SevenNet-l3i5 (machine-learned potential) gives TiMo2SiC4 (P3m1) (remark: doubtful: it relaxed to a cell whose proportions differ from the given one's by over 8%) a volume of 12.2 Å³ per atom.
PET-OMat-S (machine-learned potential) gives RuIrNiAl3 (P3m1) an energy of formation of -0.78 eV per atom.
PET-OMat-S (machine-learned potential) predicts that TiTaCN (#157) has an energy of formation of -0.75 eV per atom.
DFT-PBEsol gives Al5As3Sb2 (#119) a transverse speed of sound in a polycrystal of 2.936 km/s and an elastic Debye temperature of 331.7 K.
SevenNet-0 (machine-learned potential) predicts that W6GeSi (#200) has an energy of formation of -0.13 eV per atom.
DFT-PBEsol predicts that AgAuSn (#166) has a density of states within about 0.2 eV of the Fermi level of 0.302 states/eV per atom, a shear modulus (Hill average) of 18.84 GPa, a Young's modulus (Hill average) of 52.55 GPa, a Drude plasma energy (mean over directions) of 5.630 eV, a Drude plasma energy (in the basal plane) of 6.093 eV and a Drude plasma energy (along c) of 4.567 eV.
HISS predicts that MgCr2SnO6 (#146) has a mean electron mass of 1.50 electron masses.
DFT (LDA) predicts that Hg2Ga2S3Te (#156) (at p = 1 GPa) has a lowest optical phonon at the zone centre (negative if imaginary) of 10.23 cm⁻¹.
DFT-PBEsol gives Ca4SeTe3 (Cmmm) a calculated band gap of 1.34 eV.
DFT-r2SCAN predicts that CdZrN2 (#166) (remark: doubtful) has a hole mass (harmonic mean over directions) of 0.616 m_e.
SCAN predicts that SiSe2 (#205) (remark: doubtful: it includes the strain energy of another functional's geometry) has an energy relative to the I-42d structure of 511.8 meV/atom.
DFT-r2SCAN gives SrHfCuAs2 (I-4m2) a lowest optical phonon at the zone centre (negative if imaginary) of 60.14 cm⁻¹.